DFT results

amorphous In-Ga-Zn oxide (In:Ga:Zn = 3:1:1), O atom (bonded to 4 In; 3.20 Å from the defect) at an O vacancy holding one H (charge +1; as H on metal; the missing O was bonded to 2 In and 1 Ga; nearest metals Ga at 1.8 Å, In at 2.1 Å, In at 2.6 Å, In at 3.2 Å and In at 3.7 Å) by r²SCAN (remark: such values missed their lab check; a learned potential made the glass) -> NQCC C_Q for ¹⁷O -1.72 MHz, asymmetry η_Q of the quadrupole coupling tensor 0.61
a-In-Ga-O (cation ratio In:Ga = 1:2), O atom (bonded to 1 In and 2 Ga; to 2 Ga without the defect; 2.63 Å from the defect) at interstitial H (charge -1; as H on metal; nearest metals Ga at 1.5 Å, Ga at 1.9 Å, Ga at 2.8 Å, In at 3.0 Å and Ga at 3.1 Å) by LAK on r2SCAN geometries (remark: such values missed their lab check; a learned potential made the glass; usually not the lowest form at this charge; the sign means little, as η is near 1) -> NQCC C_Q for ¹⁷O 5.07 MHz
a-Ga-Zn-O (cation ratio Ga:Zn = 5:1), O atom (bonded to 3 Ga; 2.72 Å from the defect) at interstitial H (charge -1; as H on metal; nearest metals Zn at 1.7 Å, Ga at 1.7 Å, Zn at 2.8 Å, Ga at 3.1 Å and Ga at 3.1 Å) by HSE06 on r2SCAN geometries (remark: such values missed their lab check; a learned potential made the glass; usually not the lowest form at this charge) -> NQCC C_Q for ¹⁷O 5.63 MHz
a-In-Ga-O (cation ratio In:Ga = 1:1), O atom (bonded to 3 In and 1 Ga; to 2 In and 1 Ga without the defect; 2.97 Å from the defect) at interstitial H (charge -1; as a hydroxyl; nearest metals Ga at 2.6 Å, In at 2.7 Å, In at 2.9 Å, In at 2.9 Å and Ga at 2.9 Å) by HSE06 on r2SCAN geometries (remark: such values missed their lab check; a learned potential made the glass; metals trap two of the electrons, and in HSE06 such forms are almost never as stable as charge +1) -> NQCC C_Q for ¹⁷O 2.35 MHz
amorphous In-Ga-Zn oxide (In:Ga:Zn = 2:3:1), O atom (bonded to 1 In and 2 Ga; 2.10 Å from the defect) at interstitial H (charge +1; as a hydroxyl; nearest metals Zn at 2.3 Å, Ga at 2.6 Å, In at 2.6 Å, In at 2.7 Å and Ga at 2.9 Å) by LAK on r2SCAN geometries (remark: such values missed their lab check; a learned potential made the glass) -> NQCC C_Q for ¹⁷O 5.32 MHz
a-InGaZnO (In:Ga:Zn = 5:1:6), O atom (bonded to 1 In and 3 Zn; 3.33 Å from the defect) at an O vacancy with one H 2.7 Å away (charge -1; as H on metal; the missing O was bonded to 1 In and 3 Zn; the metals nearest to the vacant site are Zn at 1.6 Å, Zn at 1.8 Å, In at 2.0 Å, Zn at 2.2 Å and Zn at 3.1 Å) by LAK on r2SCAN geometries (remark: such values missed their lab check; a learned potential made the glass; it may ionize in a larger cell; metals trap two of the electrons, and in HSE06 such forms are almost never as stable as charge +1) -> NQCC C_Q for ¹⁷O -2.70 MHz
amorphous In-Ga-Zn oxide (In:Ga:Zn = 3:2:1), O atom (bonded to 2 In, 1 Ga and 1 Zn at 1.91 to 2.24 Å), defect-free, quenched sample 4 by r²SCAN (remark: such values missed their lab check; a learned potential made the glass) -> NQCC C_Q for ¹⁷O 3.27 MHz, asymmetry η_Q of the quadrupole coupling tensor 0.14
amorphous In-Ga oxide (In:Ga = 2:1), O atom (bonded to 1 In and 2 Ga at 1.85 to 2.11 Å), defect-free, quenched sample 5 by r²SCAN (remark: such values missed their lab check; a learned potential made the glass) -> NQCC C_Q for ¹⁷O 5.35 MHz, asymmetry η_Q of the quadrupole coupling tensor 0.46
amorphous In-Ga-Zn oxide (In:Ga:Zn = 1:4:1), O atom (bonded to 2 Ga and 2 Zn; 2.97 Å from the defect) at interstitial H (charge +1; as a hydroxyl; nearest metals Ga at 2.3 Å, Ga at 2.4 Å, Zn at 2.5 Å, Zn at 2.6 Å and Ga at 3.1 Å) by r²SCAN (remark: such values missed their lab check; a learned potential made the glass) -> NQCC C_Q for ¹⁷O 4.36 MHz, asymmetry η_Q of the quadrupole coupling tensor 0.27
amorphous In-Ga-Zn oxide (In:Ga:Zn = 10:1:1), O atom (bonded to 2 In and 1 Ga; 3.31 Å from the defect) at an O vacancy with one H 2.3 Å away (charge -1; as H on metal; the missing O was bonded to 3 In; the metals nearest to the vacant site are In at 1.5 Å, In at 1.9 Å, In at 2.3 Å, In at 3.1 Å and In at 3.5 Å) by r²SCAN (remark: such values missed their lab check; a learned potential made the glass; it may ionize in a larger cell; metals trap two of the electrons, and in HSE06 such forms are almost never as stable as charge +1; the sign means little, as η is near 1) -> NQCC C_Q for ¹⁷O 3.61 MHz, asymmetry η_Q of the quadrupole coupling tensor 0.93
amorphous In-Ga-Zn oxide (In:Ga:Zn = 2:1:3), O atom (bonded to 1 In and 3 Zn; 3.89 Å from the defect) at interstitial H (charge +1; as a hydroxyl; nearest metals Ga at 2.2 Å, Zn at 2.4 Å, Zn at 2.6 Å, Ga at 2.9 Å and In at 2.9 Å) by LAK on r2SCAN geometries (remark: such values missed their lab check; a learned potential made the glass) -> NQCC C_Q for ¹⁷O -1.78 MHz
a-Ga-Zn-O (cation ratio Ga:Zn = 1:1), O atom (bonded to 2 Ga and 2 Zn; 3.63 Å from the defect) at interstitial H (charge -1; as H on metal; nearest metals Zn at 1.7 Å, Zn at 1.7 Å, Ga at 2.6 Å, Ga at 3.0 Å and Zn at 3.4 Å) by LAK on r2SCAN geometries (remark: such values missed their lab check; a learned potential made the glass; the structure isn't a minimum in HSE06; usually not the lowest form at this charge) -> NQCC C_Q for ¹⁷O -3.19 MHz
a-Ga-Zn-O (cation ratio Ga:Zn = 2:1), O atom (bonded to 2 Ga and 1 Zn; 3.84 Å from the defect) at an O vacancy holding two H (charge +2; as one H on metal and a hydroxyl; the missing O was bonded to 2 Ga and 2 Zn; nearest metals Ga at 1.9 Å, Zn at 1.9 Å, Ga at 2.4 Å, Zn at 2.5 Å and Zn at 3.3 Å) by HSE06 on r2SCAN geometries (remark: such values missed their lab check; a learned potential made the glass; the sign means little, as η is near 1) -> NQCC C_Q for ¹⁷O 4.92 MHz
a-Ga-Zn-O (cation ratio Ga:Zn = 1:5), O atom (bonded to 4 Zn; 3.14 Å from the defect) at an O vacancy holding two H (charge 0; as two H on metals; the missing O was bonded to 1 Ga and 3 Zn; nearest metals Ga at 1.8 Å, Zn at 2.0 Å, Zn at 2.7 Å, Zn at 2.8 Å and Zn at 3.1 Å) by r²SCAN (remark: such values missed their lab check; a learned potential made the glass) -> NQCC C_Q for ¹⁷O 1.49 MHz, asymmetry η_Q of the quadrupole coupling tensor 0.31
a-InGaZnO (In:Ga:Zn = 3:1:2), O atom (bonded to 2 In, 1 Ga and 1 Zn; 3.73 Å from the defect) at an O vacancy (charge 0; the missing O was bonded to 3 In and 1 Ga; nearest metals In at 1.9 Å, In at 2.1 Å, In at 2.3 Å, Ga at 2.9 Å and Zn at 3.3 Å) by r²SCAN (remark: such values missed their lab check; a learned potential made the glass; the sign means little, as η is near 1) -> NQCC C_Q for ¹⁷O -0.94 MHz, asymmetry η_Q of the quadrupole coupling tensor 0.95
a-Ga-Zn-O (cation ratio Ga:Zn = 1:2), O atom (bonded to 4 Zn; 3.66 Å from the defect) at an O vacancy holding two H (charge +2; as one H on metal and a hydroxyl; the missing O was bonded to 1 Ga and 3 Zn; nearest metals Zn at 1.7 Å, Zn at 2.0 Å, Zn at 2.9 Å, Ga at 3.0 Å and Zn at 3.1 Å) by r²SCAN (remark: such values missed their lab check; a learned potential made the glass; includes a lasting rearrangement of the glass; the sign means little, as η is near 1) -> NQCC C_Q for ¹⁷O -2.21 MHz, asymmetry η_Q of the quadrupole coupling tensor 0.96